compound & symmetry & system & theory & remark & result \\
\hline
ScIr2In & P4/mmm & - & HSE06 & - & density of states within about 0.2 eV of the Fermi energy 0.136 states/eV per atom \\
O1 Sc2 Zr1 & Cmmm & - & BEEF-vdW & - & density of states within about 0.2 eV of the Fermi energy 0.981 states/eV per atom; average Fermi velocity 2.797 10⁵ m/s \\
Nb1 Ti1 V1 W1 & F$\bar{4}$3m & pressure: 3 GPa & HSE06 & - & density of states within about 0.2 eV of the Fermi energy 1.271 states/eV per atom; average Fermi velocity 4.697 10⁵ m/s \\
Cu3 Ti1 & P6$_{3}$/mmc & cell parameters taken from TiRh$_{3}$ & r2SCAN & - & density of states within about 0.2 eV of the Fermi energy 0.981 states/eV per atom \\
Ca1 La1 Rh2 & Fm$\bar{3}$m & - & HSE06 & - & density of states within about 0.2 eV of the Fermi energy 0.388 states/eV per atom; average Fermi velocity 7.210 10⁵ m/s; G$_{H}$ 18.46 GPa; E$_{Hill}$ 51.57 GPa; elastic stiffness c11 110.3 GPa; elastic stiffness c12 69.63 GPa \\
NbRuIrMo & Pmmm & - & PBEsol & - & density of states within about 0.2 eV of the Fermi energy 1.002 states/eV per atom; average Fermi velocity 5.399 10⁵ m/s \\
Cu1 Ge2 La1 Mn1 & I$\bar{4}$m2 & - & PBEsol & - & density of states within about 0.2 eV of the Fermi energy 0.525 states/eV per atom; spin polarization near the Fermi level -26.19 %; maximum spin magnetic moment on a single atom 3.036 μ_B \\
Ag2 Mg1 Sr1 & R$\bar{3}$m & - & BEEF-vdW & - & density of states within about 0.2 eV of the Fermi energy 0.487 states/eV per atom; average Fermi velocity 7.369 10⁵ m/s; intraband plasma frequency ω$_{p}$ (isotropic average) 5.764 eV; Drude plasma frequency for light polarized in the basal plane 6.389 eV; unscreened plasma frequency along c 4.247 eV; direction-averaged ρλ 13.12 10⁻¹⁶ Ω m² \\
Y3LiAl3Ge2 & P-62m & - & r2SCAN & - & density of states within about 0.2 eV of the Fermi energy 0.368 states/eV per atom \\
Ga1 Nb1 Rh1 Ru1 & F$\bar{4}$3m & - & LDA & - & density of states within about 0.2 eV of the Fermi energy 1.034 states/eV per atom; average Fermi velocity 2.447 10⁵ m/s; elastic stiffness c11 205.3 GPa; elastic stiffness c12 277.0 GPa; elastic stiffness c44 90.70 GPa \\
Cr1 Ta5 & C2/m & - & TM & - & density of states within about 0.2 eV of the Fermi energy 1.197 states/eV per atom \\
TaTi2C & P63/mmc & - & OFR2 & - & density of states within about 0.2 eV of the Fermi energy 0.909 states/eV per atom \\
Mo4 V1 & R$\bar{3}$m & - & vdW-DF & - & density of states within about 0.2 eV of the Fermi energy 0.547 states/eV per atom \\
Rh3Pt & Pm-3m & - & PBEsol & - & density of states within about 0.2 eV of the Fermi energy 1.530 states/eV per atom; average Fermi velocity 4.205 10⁵ m/s; intraband plasma frequency ω$_{p}$ (isotropic average) 9.395 eV; direction-averaged ρλ 3.312 10⁻¹⁶ Ω m²; energy relative to the I4/mmm phase 3.97 meV atom⁻¹ \\
AlHf4N4 & I4/m & at 8 GPa & GAM & - & density of states within about 0.2 eV of the Fermi energy 0.447 states/eV per atom \\
rocksalt NbC & - & - & SOGGA & - & density of states within about 0.2 eV of the Fermi energy 0.352 states/eV per atom; average Fermi velocity 8.307 10⁵ m/s; intraband plasma frequency ω$_{p}$ (isotropic average) 7.657 eV; direction-averaged ρλ 7.050 10⁻¹⁶ Ω m² \\
Ag4SnSb & P4mm & - & LDA & - & density of states within about 0.2 eV of the Fermi energy 0.295 states/eV per atom \\
Ca1 In1 Li2 S4 & I$\bar{4}$2m & - & PBEsol+SOC & - & density of states within about 0.2 eV of the Fermi energy 0.851 states/eV per atom \\
rhombohedral Sb & - & +3.38% [1$\bar{1}$00]/[0001] shear strain & r2SCAN & - & density of states within about 0.2 eV of the Fermi energy 0.056 states/eV per atom; total energy per atom referenced to zero strain 3.186 meV atom⁻¹; shear stress σ$_{s}$ 0.916 GPa \\
Co1 V2 & I4/mcm & - & r2SCAN & - & density of states within about 0.2 eV of the Fermi energy 1.079 states/eV per atom; intraband plasma frequency ω$_{p}$ (isotropic average) 3.297 eV; Drude plasma frequency for light polarized in the basal plane 3.387 eV; unscreened plasma frequency along c 3.108 eV; direction-averaged ρλ 10.02 10⁻¹⁶ Ω m²; resistivity–mean free path product in the basal plane 9.809 10⁻¹⁶ Ω m² \\
As1 Ga2 In1 Sb2 & P3m1 & (0001) in-plane biaxial strain of -2.4% & v2-sregTM & - & density of states within about 0.2 eV of the Fermi energy 0.066 states/eV per atom \\
Pd2 Ti3 Zn1 & P4mm & - & optB86b-vdW & - & density of states within about 0.2 eV of the Fermi energy 0.839 states/eV per atom; spin polarization near the Fermi level -8.99 %; maximum spin magnetic moment on a single atom 0.489 μ_B \\
N1 Si1 Ti2 & R3m & - & rSCAN & - & density of states within about 0.2 eV of the Fermi energy 0.293 states/eV per atom; average Fermi velocity 5.768 10⁵ m/s \\
Co2 Pt1 Ti1 & P4/mmm & (001) in-plane biaxial strain of -1.5% & mBEEF & doubtful & density of states within about 0.2 eV of the Fermi energy 0.367 states/eV per atom; average Fermi velocity 3.905 10⁵ m/s; spin polarization near the Fermi level -84.07 %; maximum spin magnetic moment on a single atom 1.426 μ_B; total energy per atom referenced to zero strain 7.365 meV atom⁻¹; avg. in-plane stress (+ = tension) -6.035 GPa \\